crystal  space group  case  theory  remark  isotropic ²⁷Al hyperfine coupling a [MHz]  axial ²⁷Al hyperfine coupling b (A∥ = a + 2b) [MHz]
wurtzite AlN  P63mc  Zn on Al's site, charge +1, spin 1, about Cs symmetry, nucleus: Al with 4 N at 1.87 to 1.90 Å, 1.9 Å from the atom with the most spin, mean of 2 alike  DD-PBE0 on HSE06 geometries  the isotropic part lacks core polarization  -12.5  0.61
α-aluminum(III) oxide  R$\bar{3}$c  Os dopant on an Al site (OsAl), charge +2, spin 3/2, about C3 symmetry, nucleus: Al with 6 O at 1.84 to 1.98 Å, 3.52 Å from the atom with the most spin, mean of 3 alike  PBEsol on HSE06 geometries  the isotropic part lacks core polarization  2.11  0.63
rutile SnO2  P42/mnm  Al on Sn's site next to Al on Sn's site, charge -1, spin 1/2, about Cs symmetry, nucleus: Al with 6 O at 1.89 to 2.11 Å, part of the defect, 2.11 Å from the atom with the most spin  DD-PBE0 on HSE06 geometries  the isotropic part lacks core polarization  -13.4  0.86
baddeleyite-type hafnium(IV) oxide  -  Al–Li complex (Al$_\text{Hf}$–Li$_\text{i}$), charge +1, spin 1/2, about C1 symmetry, nucleus: Al with 5 O at 1.82 to 1.95 Å and 1 Li at 2.41 Å, part of the defect, 1.9 Å from the atom with the most spin  DD-PBE0 on HSE06 geometries  the isotropic part lacks core polarization  -11.7  0.76
h-BN  P63/mmc  Al on B's site next to N on B's site, at the measured lattice, charge -1, spin 1/2, about C1 symmetry, nucleus: Al with 3 N at 1.80 Å, part of the defect, 2.41 Å from the atom with the most spin  PBEsol on HSE06 geometries  this charge is never the stable one; a lower, rearranged state exists; the isotropic part lacks core polarization  389  26.6
C-type yttrium sesquioxide  -  Al–Ge complex (AlY–GeY), charge 0, spin 1/2, on the Y site with 6 O at a mean 2.28 Å and the Y site with 6 O at a mean 2.28 Å, about C1 symmetry, nucleus: Al with 4 O at 1.82 to 1.89 Å, part of the defect, 3.87 Å from the atom with the most spin  PBEsol on HSE06 geometries  this charge is never the stable one; the isotropic part lacks core polarization  0.44  -0.25
4H-carborundum  P6$_{3}$mc  Al–B complex (AlSi–BSi), 4H polytype, charge -1, spin 1/2, on the hexagonal site of Si and the quasi-cubic site of Si, about Cs symmetry, nucleus: Al with 4 C at 1.97 to 2.02 Å, part of the defect, 3.13 Å from the atom with the most spin  DD-PBE0 on HSE06 geometries  the isotropic part lacks core polarization  2.71  1.92
hafnium zirconate  Pc  Al–N complex (AlHf–NO), polar orthorhombic phase, Hf and Zr in alternate (001) planes, charge +1, spin 1/2, on the O site with 2 Hf and 1 Zr at a mean 2.11 Å, about C1 symmetry, nucleus: Al with 4 O at 1.81 to 2.00 Å and 1 N at 1.93 Å, part of the defect, 1.93 Å from the atom with the most spin  HSE06 hybrid DFT  the isotropic part lacks core polarization  -33.4  0.71